Simulation summary

## the product complex of the gas-phase ligand exchange CrO2Cl2 + AlH3 → CrH(O)2Cl + AlH2Cl, singlet
ωB97X-D3(BJ) results
Cr-Cl internuclear distance for the bond broken in going from reactants to products: 4.05 Å
Cr–Cl Mayer BO (bond cleaved in the reaction): 0.00
Al-H internuclear distance for the bond broken in going from reactants to products: 3.12 Å
Al–H Mayer BO (bond cleaved in the reaction): 0.00
distance between the Cr and H atoms that become bonded in the reaction: 1.54 Å
Mayer bond order of the new Cr–H bond made by the reaction: 0.72

## gas-phase ligand-exchange reaction CrO2Cl2 + Zn(C2H5)2 → CrO2(C2H5)Cl + Zn(C2H5)Cl
ωB97X-D3(BJ) results
internuclear separation of the reacting Cr–Cl bond in the first reactant: 2.11 Å
Mayer bond order (MBO) of the reactive Cr–Cl bond in the first reactant: 1.05
Hirshfeld atomic charge on chromium in reactant 1: 0.70 e
second reactant's reacting Zn–C bond length: 1.96 Å
Zn–C Mayer bond order in the second reactant (reacting bond): 0.97
Hirshfeld charge at the Zn center of the second reactant: 0.48 e

## TS for the homogeneous vapor-phase exchange of ligands that converts CrO2Cl2 and Si2H6 into CrH(O)2Cl and SiH3SiH2Cl, via the spin-singlet route
ωB97X-D3(BJ) results
interatomic distance R(Cr-Cl) of the cleaving bond: 2.38 Å
Mayer bond order (MBO) of the Cr–Cl bond being broken: 0.65
interatomic distance R(Si-H) of the cleaving bond: 1.74 Å
Mayer bond order (MBO) of the Si–H bond being broken: 0.34
Cr-H distance (forming bond): 1.61 Å
Mayer bond order of the forming Cr-H bond: 0.55